| crystal | symmetry | case | functional | remark | result |
|---|---|---|---|---|---|
| β-Si3N4 | P63/m | Ti on Si's site next to interstitial H, charge 0, spin 1/2, about Cs symmetry | DD-PBE0 on HSE06 geometries | - | integrated spin density summed over all H sites 0.01 electrons; integrated spin density summed over all N sites 0.07 electrons; integrated spin density summed over all Si sites 0.05 electrons; integrated spin density summed over all Ti sites 0.86 electrons |
| hexagonal La2O3 | P-3m1 | interstitial H next to interstitial O, charge 0, spin 1/2, about Cs symmetry | DFT-HSE06 | this charge is never the stable one | integrated spin density summed over all H sites 0.01 electrons; integrated spin density summed over all La sites 0.01 electrons; integrated spin density summed over all O sites 0.97 electrons |
| quartz (silicon dioxide) | P3221 | interstitial H atom complexed with substitutional P on the Si site (H_i–P_Si), +1 charge state, S = 1/2, symmetry close to C1 | DD-PBE0 on HSE06 geometries | this charge is never the stable one | integrated spin density summed over all H sites 0.00 electrons; integrated spin density summed over all O sites 0.38 electrons; integrated spin density summed over all P sites 0.61 electrons; integrated spin density summed over all Si sites 0.01 electrons |
| baddeleyite-type hafnium dioxide | - | interstitial H atom complexed with substitutional N on the O site (H_i–N_O), defect charge +1, S = 1/2, O position (3 × Hf, d_avg = 2.08 Å), ~C1 point symmetry | r²SCAN on HSE06 geometries | this charge is never the stable one | integrated spin density summed over all H sites 0.04 electrons; integrated spin density summed over all Hf sites 0.00 electrons; integrated spin density summed over all N sites 0.69 electrons; integrated spin density summed over all O sites 0.27 electrons |